hexagonal lanthanum(III) oxide, Cr atom occupying a La lattice site (CrLa), charge -2, spin 5/2, about C1 symmetry, nucleus: Cr with 2 O at 2.03 Å, part of the defect and with the most spin; PBEsol on HSE06 geometries (remark: transition-metal guests' couplings missed their lab check; this charge is never the stable one; the ground state is unsure; the orbital term is left out, and may be large); isotropic ⁵³Cr hyperfine coupling a -20.0 MHz; axial ⁵³Cr hyperfine coupling b (A∥ = a + 2b) -0.76 MHz
zinc-blende gallium(III) phosphide (F-43m, No. 216), Cr atom occupying a Ga lattice site (CrGa), charge -2, spin 5/2, about Td symmetry, nucleus: Cr with 4 P at 2.40 Å, part of the defect and with the most spin; DD-PBE0 on HSE06 geometries (remark: transition-metal guests' couplings missed their lab check; the orbital term is left out, and may be large); isotropic ⁵³Cr hyperfine coupling a 13.2 MHz; axial ⁵³Cr hyperfine coupling b (A∥ = a + 2b) 0.00 MHz